First-principles data

cubic BN (F-43m) with C on 6.25% of the B sites (5.3×10²¹ cm⁻³), periodic array of neutral dopants, at the undoped r2SCAN lattice, site symmetry 3m, no spin-orbit coupling; r2SCAN (remark: not checked against measurements); magnetic moment per impurity atom 1 μB; site-projected magnetic moment of C 0.45 μB; magnetic moment μNN on the neighbors of C 0.12 μB
cubic Y2O3 (space group Ia-3), Ge on Y's site next to N on O's site, charge +3, spin 1/2, on the Y site with 6 O at a mean 2.28 Å, about C1 symmetry, nucleus: O with 1 Ge at 1.93 Å and 3 Y at 2.35 to 2.40 Å, 2.93 Å from the atom with the most spin; HSE06; oxygen-17 hyperfine interaction tensor eigenvalue closest to zero -1.57 MHz; ¹⁷O principal hyperfine coupling constant (middle by magnitude) -1.72 MHz; ¹⁷O A-tensor eigenvalue of largest magnitude -8.48 MHz; core correction A1c to the ¹⁷O Fermi-contact hyperfine coupling 1.60 MHz
bixbyite In2O3 (space group Ia-3), interstitial H next to interstitial O, net spin 1 μB at charge +2 and 0 μB at charge +1, in a metastable form at charge +1; r2SCAN (remark: the pair isn't bound at some charges; from an extrapolated curve; such values missed their lab check); Franck–Condon relaxation energy in charge state +2 after a vertical transition from charge state +1 0.74 eV; S (q = +2, from the q = +1 geometry) 20
non-crystalline InGaZnO4 carrying 6.9 OH per nm² of surface, surface O atom (bonded to 2 Ga, and to Sn of the adsorbate; 1.6 Å below the adsorbate-free surface's top heavy atom) beside the adsorbed product of the step O-Sn(NMe2)3* + H2O → O-Sn(NMe2)2(OH)* + HNMe2 (earlier: Sn(NMe2)4 binds at O-H and loses NMe2 as HNMe2), coverage 0.86 per nm²; r²SCAN on r²SCAN+rVV10 geometries (remark: one small patch, and a learned potential made the glass; the surface is metastable, as it has a lower form; the product may have lower forms); ground-state Bader charge of O -1.29 e; q_Bader(O) with the core hole (hole charge included) -0.79 e
Ge, substitutional carbon paired with substitutional tin, at the measured lattice, charge 0, C3v symmetry, local vibrational mode: the highest of 2, 2-fold degenerate; r2SCAN; harmonic frequency 525 1/cm; harmonic mode frequency ω (64-site supercell, Brillouin zone sampled at one point) 541 1/cm; harmonic frequency with ¹³C substituted for ¹²C at the defect C atom 506 1/cm
pristine Ta(110), C atom (bonded to 2 O and C, and to Ta of the surface) of intact adsorbed acetic acid, coverage 0.81 per nm²; PBEsol ΔSCF on r²SCAN+rVV10 geometries (remark: not checked against measurements; at best metastable, as a reacted form is lower); C 1s binding energy shift with respect to C bound to 2 O and another C in gaseous AcOH (adsorbate-free surface's work function added) -3.08 eV
amorphous indium gallium oxide with an atomic In:Ga ratio of 1:2, O atom (bonded to 2 In and 1 Ga; 3.08 Å from the defect) at an O vacancy holding one H (charge +1; as H on metal; the missing O was bonded to 1 In and 2 Ga; nearest metals Ga at 1.7 Å, In at 2.2 Å, Ga at 2.4 Å, In at 3.2 Å and Ga at 3.6 Å); HSE06 on r²SCAN geometries (remark: such values missed their lab check; a learned potential made the glass); ¹⁷O quadrupole coupling C_Q (eQV_zz/h) 5.28 MHz
GaAs, gallium-on-arsenic antisite paired with silicon incorporated on the arsenic sublattice, charge -1, Cs symmetry, atom: the defect's Si, with 4 Ga as neighbours; r2SCAN (remark: the structure may be metastable in r2SCAN; a nearby empty level may soften the modes too much); on-site force constant along the stiffest axis (all other atoms fixed) 12.8 eV/Å²; on-site IFC (intermediate axis, other atoms fixed) 11.8 eV/Å²; on-site IFC (softest axis, other atoms fixed) 8.87 eV/Å²
2H-MoS2 (P63/mmc) with Sn on 4.17% of the Mo sites (7.7×10²⁰ cm⁻³), bulk layered crystal, periodic array of neutral dopants, at the undoped r2SCAN+rVV10 lattice, site symmetry mm2, no spin-orbit coupling; TASK on r²SCAN+rVV10 geometries (remark: not checked against measurements; another form is close in energy, and other methods may prefer it; its carriers are neither clearly free nor bound); shift on doping of the fourth-lowest level into which the conduction band edge splits (majority spin) -0.007 eV; spectral weight of the fourth-lowest level into which the conduction band edge splits (majority spin) 22 %; shift on doping of the fifth-lowest level into which the conduction band edge splits (majority spin) 0.115 eV; spectral weight of the fifth-lowest level into which the conduction band edge splits (majority spin) 23 %; shift on doping of the sixth-lowest level into which the conduction band edge splits (majority spin) 0.371 eV; spectral weight of the sixth-lowest level into which the conduction band edge splits (majority spin) 7.0 %
P42/nmc tetragonal Hf0.5Zr0.5O2, Mg on 6.25% of cation sites, compensating O vacancies on 3.12% of O sites, clamped to the polar phase's (111) plane at -2% biaxial strain, in its own lowest orientation, one quasi-random Hf15Zr15Mg2O62 cell; r²SCAN+rVV10 (remark: not checked against measurements; the tetragonal cell is distorted, and is tetragonal only on average); min(apc, bpc, cpc) 5.064 Å; bpc (apc ≤ bpc ≤ cpc) 5.087 Å; long-axis lattice parameter of the pseudocubic cell 5.155 Å
Si on Al's site near the interface of Al2O3 on Si(001), 1.6 Å into the amorphous Al2O3 from interface 2, the lower (001) face of Si against Al2O3, at a site bonded to 4 O; HSE06 (remark: one site in one model; one charge is only metastable; the glass itself may hold the carrier; this method missed its lab check); trap energy ET − EV for the +1/-1 transition, referenced to the Si valence band 1.55 eV; separation of the Si conduction-band bottom from the +1/-1 charge-state transition level, E_CBM − ε -0.43 eV; +1/-1 trap level above the valence band edge of amorphous Al2O3 4.85 eV; separation between the amorphous Al2O3 conduction-band edge and the +1/-1 trap level, EC − Et 0.59 eV
amorphous gallium zinc oxide with an atomic Ga:Zn ratio of 1:5, Zn atom (bonded to 4 O; 3.01 Å from the defect) at an O vacancy (charge +2; the missing O was bonded to 1 Ga and 3 Zn; nearest metals Zn at 2.0 Å, Zn at 2.4 Å, Zn at 2.6 Å, Ga at 2.6 Å and Zn at 3.0 Å); r2SCAN (remark: such values missed their lab check; a learned potential made the glass); zinc-67 quadrupolar coupling C_Q -24.2 MHz; EFG tensor asymmetry 0.39